Calculated properties

When an O atom (bonded to 2 Ga and 1 Zn; to 1 In, 2 Ga and 1 Zn without the defect; 2.98 Å from the defect) at interstitial H (charge -1; as a hydroxyl; nearest metals Ga at 2.3 Å, Zn at 2.4 Å, Zn at 2.5 Å, Zn at 2.6 Å and Zn at 2.6 Å) in amorphous oxide with a metal composition of In:Ga:Zn = 1:3:6 is calculated with HSE06 on r²SCAN geometries (remark: such values missed their lab check; a learned potential made the glass; metals trap two of the electrons, and in HSE06 such forms are almost never as stable as charge +1; includes a lasting rearrangement of the glass), the oxygen-17 quadrupolar coupling C_Q is 3.29 MHz.
We ran DD-RSH-CAM + a hydrogenic model with r²SCAN's band mass on a Hf_Bi center in Aurivillius-phase strontium bismuth tantalate (space group Cmc2_1) (remark: spin-orbit coupling matters here, and is left out; less sure for a partly filled d or f shell; this method missed its lab check) and found that its (0/+1) level relative to the valence band maximum is 4.47 eV and its (0/+1) level's depth below the conduction band minimum is 0.00 eV.